Computed values

## Cd4Ni3 (space group C2/m)
PET-OMat-S (machine-learned potential) results
cell volume per atom: 18 Å^3/atom